Simulation summary

[rev-vdW-DF2] rutile VO2 in P42/mnm (remark: has imaginary modes; open d shells are described poorly without a U; only collinear orders in a small cell were searched): M_tot per f.u. = 1 μ_B, site magnetic moment (max.) = 1.00 μ_B
[r2SCAN+rVV10] free-standing Hf0.5Zr0.5O2 slab (parent phase: polar orthorhombic Pca21, orientation: (111), cation layers: 5), polarization along c, Hf and Zr on alternating planes, (1×2) surface cell of 91 Å² with 1 OH⁻ bound to the positive side and 1 H⁺ to the negative side (remark: not checked against measurements): d_1,2 (cation layers numbered from the P+ surface) = 2.963 Å, d_2,3 (cation layers numbered from the P+ surface) = 2.952 Å, d_3,4 (cation layers numbered from the P+ surface) = 2.955 Å, d_4,5 (cation layers numbered from the P+ surface) = 2.943 Å
[r2SCAN + Boltzmann transport] L12 VRh3 (remark: this method missed its lab check): electron mean free path λ at 295 K, from the ρλ product and the phonon-limited resistivity = 9.02 nm, current-weighted electron MFP at 295 K = 10.5 nm
[a mean-field microkinetic model on optB88-vdW//rev-vdW-DF2 (worse than guessing on published processes)] thermal AB-cycle ALD of TaSi2 (A = TaCl5, B = SiH4) on Si-terminated TaSi2(10-12), doses: 10 Pa for 2 s then 100 Pa for 10 s, with 5 s purges (remark: this model missed its lab check; some by-products' volatility is assumed; saturation is unsure, as dense layers rebuild the surface; self-limited growth; the amount may depend on the film's assumed reach): net per-cycle Si growth at 400 °C = 4.4 atoms/nm², net per-cycle Ta growth at 400 °C = 2.2 atoms/nm²